compound & space group & system & method & result \\
\hline
CaAg$_{2}$In & No. 123 & - & vdW-DF-cx & minimum optical phonon frequency ω$_{min}$ at the Γ point (imaginary modes negative) 49.71 cm⁻¹ \\
MgCd$_{3}$SeTe$_{3}$ & No. 25 & under uniaxial strain of -2% in the [010] direction & PBE0-1/3 & calculated band gap E$_{g}$ 2.8 eV \\